| compound | space group | system | method | remark | result |
|---|---|---|---|---|---|
| IrCo3Si4 | R3 | +4.5% shear strain between [0001] and [1-100] | HSE06 | - | theoretical energy gap 0.00 eV |
| TiSi3C4 | Pm | at 3 GPa | PBEsol | - | near-Fermi-level density of states (DOS, window half-width ≈ 0.2 eV) 0.288 states/eV per atom |
| TiSe2 | - | atomically thin sheet | LDA | - | electron work function 5.44 eV |
| SnGeSe2 | - | sheet | HSE06 | doubtful: the k-points may have missed a band edge, or a crossing of bands | valence band maximum below the vacuum level 5.08 eV |
| Fe3Co2Mn7 | P-4m2 | - | PBEsol | - | atomic volume 10.1 A^3/atom |
| SrTiNi2Zn | Amm2 | - | r2SCAN | - | near-Fermi-level density of states (DOS, window half-width ≈ 0.2 eV) 0.764 states/eV per atom |
| W3SnSSe7 | P3m1 | -0.8% biaxial strain in the (0001) plane | GFN1-xTB (tight binding) | doubtful: it relaxed to a cell whose proportions differ from the given one's by over 8% | atomic volume 18.6 A^3/atom |
| ZrNb7N8 | Cmmm | - | r2SCAN | - | E_f -1.26 eV atom⁻¹ |
| CdTiSi2O7 | C2 | - | PBE | - | theoretical energy gap 2.86 eV |
| MnVSi2 | P2_1 | -3.6% uniaxial strain along [010], other dimensions held | PBEsol | - | magnetic moment per atom 0.15 Bohr magnetons per atom |
| Mo4SSe7 | Pm | +1.2% uniaxial strain along [100] | GFN1-xTB (tight binding) | doubtful: it relaxed to a cell whose proportions differ from the given one's by over 8% | m_h* (harmonic average over directions) 1.240 m0; energy relative to the unstrained structure 1.057 meV/atom; uniaxial stress (tension positive) 1.391 GPa |
| ZrMoN2 | P3m1 | - | PBEsol | - | near-Fermi-level density of states (DOS, window half-width ≈ 0.2 eV) 0.525 states/eV per atom |
| ScMnNi2P2 | Pmn2_1 | +3% biaxial strain in the (001) plane | PBEsol | - | magnetic moment per atom 0.61 Bohr magnetons per atom |
| ordered InSe0.5S0.5 | P-3m1 | - | PBEsol+D3(BJ) | - | theoretical minimum direct band gap 0.580 eV |
| IrCoSi2 | P21 | -1.2% uniaxial strain along [001] | PBE | - | energy relative to the unstrained structure 0.921 meV/atom; uniaxial stress (tension positive) -2.000 GPa |
| HgInGaSe4 | Aem2 | - | LDA | - | theoretical minimum direct band gap 0.211 eV |